Computed values

| Compound | Symmetry | Theory | Remark | Energy relative to the P63/mmc structure [meV/atom] |
|---|---|---|---|---|
| vanadium aluminum carbide (V₂AlC) | R3m | SCAN | doubtful: it includes the strain energy of another functional's geometry | 15.24 |